Compound & Space group & Method & Result \\
\hline
W2PdPt8 & C2/m & r2SCAN meta-GGA & electrons per atom (filled shells, W 5d) 4.8; band centre from the Fermi level (filled shells, W 5d) -3.61 eV; electrons per atom (filled shells, Pd 4d) 9.3; band centre from the Fermi level (filled shells, Pd 4d) -2.75 eV; electrons per atom (filled shells, Pt 5d) 8.9; band centre from the Fermi level (filled shells, Pt 5d) -3.79 eV \\
Co$_7$La$_3$Pt$_2$ & R$\bar{3}$m & r2SCAN meta-GGA & volume 16.8 Å³/atom \\
Cu$_2$KSe$_4$V & Ama2 & r2SCAN meta-GGA & energy above hull 0.0 meV/atom; cohesive energy 3.75 eV/atom; density 4.46 g/cm³ \\
La$_2$MgNV & P4/mmm & r2SCAN meta-GGA & formation energy -0.66 eV/atom \\